With PET-OMAD-S (machine-learned potential), we obtain for HgBaNaSb [F-43m] a K0 of 28 GPa.

With HSE06, we obtain for TlCs2Cl3 [Immm] (-1.5% biaxial strain parallel to (001)) (remark: without LO-TO splitting) a highest optical phonon frequency at Γ of 127 1/cm.

Calculations on HfCo2Si2 [I4/mmm] (+0.75% biaxial strain parallel to (100)) with PBEsol yield a D(E) averaged from about 0.2 eV below to about 0.2 eV above EF of 0.500 states/eV per atom, a total energy per atom referenced to zero strain of 1.564 meV/atom and a mean in-plane normal stress in the tension-positive convention of 2.643 GPa.

Calculations on α-P4S5 with optB86b-vdW (remark: doubtful: it includes the strain energy of another functional's geometry) yield a ΔEf of -0.24 eV/atom. Experimentally, it has a formation enthalpy of -72.8 kcal/mol (298 K).

With PBEsol+U, we obtain for HgPbTeSe [Cm] (remark: doubtful) a hole effective mass (harmonic mean over directions) of 0.500 m_e.

With PET-OMat-S (machine-learned potential), we obtain for MoNiO3 [R-3] (-2% biaxial strain parallel to (0001)) (remark: doubtful: it relaxed to a cell whose proportions differ from the given one's by over 8%; without LO-TO splitting) a highest optical phonon frequency at Γ of 623 1/cm.

Calculations on SrPb5Te6 [C2/m] (at 4.5 GPa) with PBEsol yield a lowest optical phonon frequency at Γ (imaginary shown as negative) of 32.15 1/cm.

Calculations on Sn2GeSi [Pmm2] (at a pressure of 2 GPa) with PBEsol yield a volume of 26.8 A^3/atom.